Simulation summary

TASK predicts that a V_O–N complex (2 N in place of 2 O next to the vacancy) near the a-SiO₂/a-InGaZnO₄ interface in model 2 (3.2 Å from interface 1 on the amorphous InGaZnO₄ side) (remark: one site in one model; a metastable level in HSE06; the glass itself may hold the carrier; the defect moves or rebonds away from this site; includes a wider rearrangement of the stack; an unsure charge correction; the same calculation in HSE06 missed its lab check) has a thermodynamic charge-state transition energy (+4/+3) measured from the valence band top of amorphous InGaZnO₄ of 2.21 eV.
HISS predicts that oxygen vacancy near the a-Al₂O₃/a-InGaZnO₄ interface (2.4 Å from interface 1 on the amorphous InGaZnO₄ side) (remark: one site in one model; a metastable level in HSE06; the glass itself may hold the carrier; the same calculation in HSE06 missed its lab check) has a thermodynamic charge-state transition energy (+1/0) measured from the valence band top of amorphous InGaZnO₄ of 2.93 eV.